Computed values

Q: What does DFT-HSE06 give for the V_Ga-H_i associate in zincblende gallium(III) arsenide (charge 0, spin 1, about Cs symmetry, nucleus: As with 3 Ga at 2.44 to 2.47 Å, 3.68 Å from the atom with the most spin) (remark: the ground state is unsure; rough, as it's sensitive to the k-mesh)?
A: The quadrupole coupling eQVzz/h of ⁷⁵As is 42.4 MHz and the field-gradient asymmetry η is 0.76.

Task: estimate the r2SCAN on HSE06 geometries result for As_O in monoclinic hafnia (charge +2, spin 1/2, on the O site with 3 Hf at a mean 2.08 Å, about C1 symmetry, nucleus: As with 1 O at 1.91 Å and 3 Hf at 2.56 to 2.83 Å, part of the defect and with the most spin) (remark: this charge is never the stable one).
Answer: quadrupole coupling eQVzz/h of ⁷⁵As -365 MHz and net spin on the atom (in its Voronoi cell) 0.501 electrons

Task: estimate the r2SCAN on HSE06 geometries result for the As_Si-C_Si associate in low quartz (silicon dioxide) (charge 0, spin 1/2, about C1 symmetry, nucleus: As with 4 O at 1.73 to 1.90 Å, part of the defect and with the most spin) (remark: this charge is never the stable one).
Answer: quadrupole coupling eQVzz/h of ⁷⁵As -89.5 MHz and net spin on the atom (in its Voronoi cell) 0.366 electrons

Q: What does DD-PBE0 on HSE06 geometries give for As_Ga in α-gallium(III) nitride (charge +1, spin 1/2, about C3v symmetry, nucleus: As with 4 N at 1.91 to 2.16 Å, part of the defect, 2.16 Å from the atom with the most spin) (remark: this charge is never the stable one)?
A: The quadrupole coupling eQVzz/h of ⁷⁵As is -27.7 MHz and the net spin on the atom (in its Voronoi cell) is 0.187 electrons.